| compound | symmetry | system | functional | remark | result |
|---|---|---|---|---|---|
| tetragonal SnCu8 | I4/mmm, No. 139 | - | HSE06 | doubtful | N(E) within ~0.2 eV of EF 0.198 states/eV per atom |
| RuNi5Al6 | Cmmm | - | HSE06 | - | calculated VBM–CBM gap 0.00 eV |
| tetragonal Ni2UP2 | I4/mmm, No. 139 | neutral P antisite on the Ni site (P(Ni)), periodic cell with 25 atoms | PBEsol+SOC | - | N(E) within ~0.4 eV of EF 1.261 states/eV per atom; total spin magnetic moment of the cell 5.08 μB; largest atomic spin magnetic moment 1.020 μB; largest single-atom μ_orb (magnitude) 1.152 μB |
| monoclinic VZr2N2 | C2/m, No. 12 | (110) surface plane, d_slab = 12.3 Å | HSE06 | - | calculated VBM–CBM gap 0.00 eV |
| hexagonal GaIrV | P-62m, No. 189 | (10-10) surface plane, d_slab = 12.4 Å | PBEsol+DMFT | doubtful: the result may owe much to the strain of another method's geometry | maximum PM-phase persistent d-shell moment 0.846 μB; maximum instantaneous local moment of a d shell 2.098 μB; mass enhancement factor 1.443 |
| tetragonal ReCs2FBr5 | I4mm, No. 107 | - | SevenNet-l3i5 (machine-learned potential) | not the ground state | formation enthalpy -1.35 eV/atom |
| TaPt12In3 | P4/mmm | Zn substituting for In (site 1 of 2), 1 in 6 | HSE06 | - | N(E) within ~0.4 eV of EF 0.429 states/eV per atom |
| 15R-SiC | - | substitutional Cr impurity at the Si site (Cr(Si)) (site 5 of 5), 1-in-35 replacement | HLE17 | - | total spin magnetic moment of the cell 2.01 μB; largest atomic spin magnetic moment 2.483 μB |
| tetragonal ordered Mg0.5Zn1.5LaAl2 | P-4m2, No. 115 | neutral Mg antisite on the La site (Mg(La)), 30-atom cell, chemical potentials of the pure elements | optPBE-vdW | doubtful: it includes the strain energy of another functional's geometry | E_form 2.66 eV |
| Ta3In | Pm-3n | Cd substituting for In, 1 in 8 | HISS | - | N(E) within ~0.4 eV of EF 0.908 states/eV per atom |
| monoclinic TiWHf2Te8 | C2/m, No. 12 | - | r²SCAN+rVV10 | - | V/N 28.3 A^3/atom |
| Ru3Ir | P63/mmc | (0001) surface, 8.6 Å film | HSE06 | - | work function 5.17 eV |
| Fe4CoGa2 | R-3m | Os substituting for Fe (next to 3 Co, 7 Fe and 4 Ga), 1 in 16 | PBEsol | doubtful | total spin magnetic moment of the cell 31.19 μB |
| Pt2PdGe4 | R-3m | - | AM05 | - | N(E) within ~0.2 eV of EF 0.341 states/eV per atom |
| triclinic CoY6I10 | P-1, No. 2 | neutral interstitial Li (Li(i)), 34-atom cell, chemical potentials of the pure elements | r²SCAN+rVV10 | doubtful: it includes the strain energy of another functional's geometry | E_form -0.79 eV |
| HfZrSn | P4/nmm | - | PBEsol | - | N(E) within ~0.4 eV of EF 0.774 states/eV per atom |